* gaseous Mn(SiH3)(CO)4, name: tetracarbonyl(silyl)manganese: ωB97M-V//ωB97X-D3(BJ) (remark: not checked against measurements; the double hybrid and the other functionals disagree) vertical electron affinity 2.02 eV
* gaseous CrO2(OiPr)2, name: diisopropoxodioxochromium: B2GP-PLYP-D3(BJ)//ωB97X-D3(BJ) (remark: not checked against measurements; the double hybrid and the other functionals disagree) vertical electron affinity 0.36 eV